Computed values

At the rev-vdW-DF2 level, the reaction CH2OH* → CHOH* + H* on Ru(0001) shows a carbon-hydrogen distance in the activated complex (bond being broken) of 1.58 Å, a ν_imag of the transition state (magnitude, slab frozen) of 808 1/cm, a net charge on the adsorbate at the saddle point (Bader partitioning) of -0.35 e and a ZPE correction to the forward barrier of -0.12 eV.

According to rev-vdW-DF2, the step in which adsorbed CH2CCH2 and adsorbed O react to give adsorbed CH2CCH and adsorbed OH on Ir(211) has a carbon-hydrogen distance in the activated complex (bond being broken) of 1.37 Å, a H–O distance in the transition state, forming bond of 1.23 Å, a ν_imag of the transition state (magnitude, slab frozen) of 1438 1/cm, a net charge on the adsorbate at the saddle point (Bader partitioning) of -0.65 e and a ZPE correction to the forward barrier of -0.18 eV.

At the rev-vdW-DF2 level, the reaction CH3NCH* → CH3NC* + H* on Si-terminated C49-TiSi2(021) (axes a < c < b) shows a carbon-hydrogen distance in the activated complex (bond being broken) of 1.59 Å, a ν_imag of the transition state (magnitude, slab frozen) of 929 1/cm, a net charge on the adsorbate at the saddle point (Bader partitioning) of -2.01 e and a ZPE correction to the forward barrier of -0.17 eV.

At the rev-vdW-DF2 level, the reaction CCHCHCHCCH2CH2CO* + O* → CCHCHCHCCHCH2CO* + OH* on Rh(111) shows a carbon-hydrogen distance in the activated complex (bond being broken) of 1.50 Å, a H–O distance in the transition state, forming bond of 1.16 Å, a ν_imag of the transition state (magnitude, slab frozen) of 1259 1/cm, a net charge on the adsorbate at the saddle point (Bader partitioning) of -1.30 e and a ZPE correction to the forward barrier of -0.18 eV.

At the rev-vdW-DF2 level, the reaction CH3CH(CH2)CH3* → CH3C(CH2)CH3* + H* on Al-terminated θ-CuAl2(001) shows a carbon-hydrogen distance in the activated complex (bond being broken) of 1.97 Å, a ν_imag of the transition state (magnitude, slab frozen) of 201 1/cm, a net charge on the adsorbate at the saddle point (Bader partitioning) of -0.87 e and a ZPE correction to the forward barrier of -0.16 eV.

At the rev-vdW-DF2 level, CH3CH(CH2)CH3* → CH3C(CH2)CH3* + H* on Al/Co-terminated CoAl(110) shows a carbon-hydrogen distance in the activated complex (bond being broken) of 1.47 Å, a ν_imag of the transition state (magnitude, slab frozen) of 714 1/cm, a net charge on the adsorbate at the saddle point (Bader partitioning) of -0.60 e and a ZPE correction to the forward barrier of -0.11 eV.

At the rev-vdW-DF2 level, CH3C(C)O(ads) → CH2C(C)O(ads) + H(ads) on the Mo(110) surface shows a carbon-hydrogen distance in the activated complex (bond being broken) of 1.51 Å, a ν_imag of the transition state (magnitude, slab frozen) of 896 1/cm, a net charge on the adsorbate at the saddle point (Bader partitioning) of -1.67 e and a ZPE correction to the forward barrier of -0.15 eV.

According to rev-vdW-DF2, C2H5* dissociation to C2H4* + H* over Si-terminated TiSi(210) (lattice constants b < c < a) has a carbon-hydrogen distance in the activated complex (bond being broken) of 1.58 Å, a ν_imag of the transition state (magnitude, slab frozen) of 768 1/cm, a net charge on the adsorbate at the saddle point (Bader partitioning) of -0.46 e and a ZPE correction to the forward barrier of -0.15 eV.